DFT results

At the HSE06 level, N_O with added H near the a-Al2O3/a-InGaZnO4 interface (2.7 angstroms inside the InGaZnO4 (amorphous) from interface 2) (remark: one site in one model; shallow levels aren't counted; includes a wider rearrangement of the stack; its depth differs with its charge) shows a most stable defect charge state with the Fermi energy at the amorphous InGaZnO4 valence-band edge of 4 e and a q at EF = E_CBM of amorphous InGaZnO4 of 0.00 e. At the HSE06 level, an O vacancy with 2 N in place of 2 O beside it near the interface of amorphous SiO2 on amorphous InGaZnO4 (model 2) (0.4 Å into the amorphous SiO2 from interface 1) (remark: one site in one model; shallow levels aren't counted; a nearby site is lower; a lower state of another sort isn't counted; includes a wider rearrangement of the stack) shows a most stable defect charge state with the Fermi energy at the amorphous InGaZnO4 valence-band edge of 1 e and a q at EF = E_CBM of amorphous InGaZnO4 of 0.00 e.